Computed values

When a suspended (111)-oriented film, 0.41 nm in thickness, of CoAl [Pm3̄m] (5 atomic layers, Al-terminated on both sides, T = 300 K, transport along [12̄1]) is calculated with PBEsol (remark: not checked against measurements), the ratio to the bulk's conductivity (at the same constant relaxation time) is 1.07. We ran PBEsol on rescaled r2SCAN geometries on a suspended (010)-oriented film, 0.83 nm in thickness, of NiSi [Pnma] (number of atomic layers: 5, T: 300 K, transport axis: [001]) (remark: not checked against measurements) and found that its ratio to the bulk's conductivity (at the same constant relaxation time) is 0.453.